Calculated properties

Task: estimate the Boltzmann equation in PET-MAD, on a structure that the potential relaxed and DFT didn't result for tetragonal CuPdO₂ (I4₁22) (temperature: 300).
Answer: coherence fraction κC/κL at 300 K (MLIP, BTE) 0.86 %, 4-phonon scattering normalised by total scattering for heat-transporting modes at 300 K (phonon Boltzmann equation, MLFF) 12.1 %, Λ at κ_cum/κL = 0.5 (MLP-based phonon BTE, 300 K) 115.6 nm, κ_lat (a axis, 300 K, MLIP-BTE) 33.27 W/mK, MLIP-BTE κl ∥ b at 300 K 33.27 W/mK and c-axis lattice thermal conductivity at 300 K from the Boltzmann transport equation with a machine-learned potential 33.92 W/mK

Q: What does Boltzmann equation in PET-OMat, on a structure that the potential relaxed and DFT didn't give for rhombohedral Li₃Zr₄Ni₄In₃Pb (R3m) (temperature: 300)?
A: The coherence fraction κC/κL at 300 K (MLIP, BTE) is 3.09 %, the 4-phonon scattering normalised by total scattering for heat-transporting modes at 300 K (phonon Boltzmann equation, MLFF) is 5.5 %, the Λ at κ_cum/κL = 0.5 (MLP-based phonon BTE, 300 K) is 45.9 nm, the κ_lat (a axis, 300 K, MLIP-BTE) is 5.21 W/mK, the MLIP-BTE κl ∥ b at 300 K is 5.21 W/mK and the c-axis lattice thermal conductivity at 300 K from the Boltzmann transport equation with a machine-learned potential is 5.26 W/mK.

Q: What does Boltzmann equation in PET-MAD, on a structure that the potential relaxed and DFT didn't give for monoclinic K₃NaHf₂O₆ (C2/m) (temperature: 300)?
A: The coherence fraction κC/κL at 300 K (MLIP, BTE) is 7.26 %, the 4-phonon scattering normalised by total scattering for heat-transporting modes at 300 K (phonon Boltzmann equation, MLFF) is 7.6 %, the Λ at κ_cum/κL = 0.5 (MLP-based phonon BTE, 300 K) is 24.5 nm, the κ_lat (a axis, 300 K, MLIP-BTE) is 5.62 W/mK, the MLIP-BTE κl ∥ b at 300 K is 4.87 W/mK and the c-axis lattice thermal conductivity at 300 K from the Boltzmann transport equation with a machine-learned potential is 4.12 W/mK.

Task: estimate the Boltzmann equation in PET-MAD, on a structure that the potential relaxed and DFT didn't result for rhombohedral BiInGe₂Te₆ (R3) (temperature: 300).
Answer: coherence fraction κC/κL at 300 K (MLIP, BTE) 5.00 %, 4-phonon scattering normalised by total scattering for heat-transporting modes at 300 K (phonon Boltzmann equation, MLFF) 7.0 %, Λ at κ_cum/κL = 0.5 (MLP-based phonon BTE, 300 K) 46.6 nm, κ_lat (a axis, 300 K, MLIP-BTE) 2.43 W/mK, MLIP-BTE κl ∥ b at 300 K 2.43 W/mK and c-axis lattice thermal conductivity at 300 K from the Boltzmann transport equation with a machine-learned potential 0.69 W/mK

Task: estimate the Boltzmann equation in PET-MAD, on a structure that the potential relaxed and DFT didn't result for MgSnB2O6 (R-3) (temperature: 300).
Answer: coherence fraction κC/κL at 300 K (MLIP, BTE) 2.01 %, 4-phonon scattering normalised by total scattering for heat-transporting modes at 300 K (phonon Boltzmann equation, MLFF) 3.5 %, Λ at κ_cum/κL = 0.5 (MLP-based phonon BTE, 300 K) 51.2 nm, κ_lat (a axis, 300 K, MLIP-BTE) 14.93 W/mK, MLIP-BTE κl ∥ b at 300 K 14.93 W/mK and c-axis lattice thermal conductivity at 300 K from the Boltzmann transport equation with a machine-learned potential 11.61 W/mK

Q: What does Boltzmann equation in PET-OMat, on a structure that the potential relaxed and DFT didn't give for tetragonal Sm₂O₂Te (I4/mmm) (temperature: 300)?
A: The coherence fraction κC/κL at 300 K (MLIP, BTE) is 1.25 %, the 4-phonon scattering normalised by total scattering for heat-transporting modes at 300 K (phonon Boltzmann equation, MLFF) is 10.9 %, the Λ at κ_cum/κL = 0.5 (MLP-based phonon BTE, 300 K) is 22.1 nm, the κ_lat (a axis, 300 K, MLIP-BTE) is 11.68 W/mK, the MLIP-BTE κl ∥ b at 300 K is 11.68 W/mK and the c-axis lattice thermal conductivity at 300 K from the Boltzmann transport equation with a machine-learned potential is 3.31 W/mK.

Q: What does Boltzmann equation in PET-MAD, on a structure that the potential relaxed and DFT didn't give for rhombohedral Ir₂Sb₃As₃ (R3̄) (temperature: 300, grain: 50)?
A: The coherence fraction κC/κL at 300 K (MLIP, BTE) is 1.39 %, the 4-phonon scattering normalised by total scattering for heat-transporting modes at 300 K (phonon Boltzmann equation, MLFF) is 3.0 %, the Λ at κ_cum/κL = 0.5 (MLP-based phonon BTE, 300 K) is 194.8 nm, the κ_lat (a axis, 300 K, MLIP-BTE) is 13.23 W/mK, the MLIP-BTE κl ∥ b at 300 K is 13.23 W/mK and the c-axis lattice thermal conductivity at 300 K from the Boltzmann transport equation with a machine-learned potential is 14.43 W/mK.

Q: What does Boltzmann equation in PET-MAD, on a structure that the potential relaxed and DFT didn't give for trirutile magnesium bismuthate (temperature: 300, grain: 50)?
A: The coherence fraction κC/κL at 300 K (MLIP, BTE) is 1.82 %, the 4-phonon scattering normalised by total scattering for heat-transporting modes at 300 K (phonon Boltzmann equation, MLFF) is 5.9 %, the Λ at κ_cum/κL = 0.5 (MLP-based phonon BTE, 300 K) is 76.8 nm, the κ_lat (a axis, 300 K, MLIP-BTE) is 13.68 W/mK, the MLIP-BTE κl ∥ b at 300 K is 13.68 W/mK and the c-axis lattice thermal conductivity at 300 K from the Boltzmann transport equation with a machine-learned potential is 12.21 W/mK.

Task: estimate the Boltzmann equation in PET-OMat, on a structure that the potential relaxed and DFT didn't result for tetragonal MgNiO₂ (P4/mmm) (temperature: 300).
Answer: coherence fraction κC/κL at 300 K (MLIP, BTE) 1.08 %, 4-phonon scattering normalised by total scattering for heat-transporting modes at 300 K (phonon Boltzmann equation, MLFF) 8.3 %, Λ at κ_cum/κL = 0.5 (MLP-based phonon BTE, 300 K) 190.5 nm, κ_lat (a axis, 300 K, MLIP-BTE) 32.88 W/mK, MLIP-BTE κl ∥ b at 300 K 32.88 W/mK and c-axis lattice thermal conductivity at 300 K from the Boltzmann transport equation with a machine-learned potential 29.97 W/mK

Task: estimate the Boltzmann equation in PET-MAD, on a structure that the potential relaxed and DFT didn't result for tetragonal La₂ZnB₂O₇ (P4̄2₁m) (temperature: 300).
Answer: coherence fraction κC/κL at 300 K (MLIP, BTE) 4.83 %, 4-phonon scattering normalised by total scattering for heat-transporting modes at 300 K (phonon Boltzmann equation, MLFF) 3.5 %, Λ at κ_cum/κL = 0.5 (MLP-based phonon BTE, 300 K) 87.3 nm, κ_lat (a axis, 300 K, MLIP-BTE) 5.64 W/mK, MLIP-BTE κl ∥ b at 300 K 5.64 W/mK and c-axis lattice thermal conductivity at 300 K from the Boltzmann transport equation with a machine-learned potential 4.97 W/mK

Q: What does Boltzmann equation in PET-OMat, on a structure that the potential relaxed and DFT didn't give for Ni3B2O6 (Pnnm) (temperature: 300)?
A: The coherence fraction κC/κL at 300 K (MLIP, BTE) is 3.64 %, the 4-phonon scattering normalised by total scattering for heat-transporting modes at 300 K (phonon Boltzmann equation, MLFF) is 3.9 %, the Λ at κ_cum/κL = 0.5 (MLP-based phonon BTE, 300 K) is 38.3 nm, the κ_lat (a axis, 300 K, MLIP-BTE) is 9.16 W/mK, the MLIP-BTE κl ∥ b at 300 K is 9.98 W/mK and the c-axis lattice thermal conductivity at 300 K from the Boltzmann transport equation with a machine-learned potential is 8.96 W/mK.

Q: What does Boltzmann equation in PET-MAD, on a structure that the potential relaxed and DFT didn't give for orthorhombic CuPtO₂ (Pmna) (temperature: 300)?
A: The coherence fraction κC/κL at 300 K (MLIP, BTE) is 0.59 %, the 4-phonon scattering normalised by total scattering for heat-transporting modes at 300 K (phonon Boltzmann equation, MLFF) is 14.8 %, the Λ at κ_cum/κL = 0.5 (MLP-based phonon BTE, 300 K) is 98.2 nm, the κ_lat (a axis, 300 K, MLIP-BTE) is 30.88 W/mK, the MLIP-BTE κl ∥ b at 300 K is 19.71 W/mK and the c-axis lattice thermal conductivity at 300 K from the Boltzmann transport equation with a machine-learned potential is 26.24 W/mK.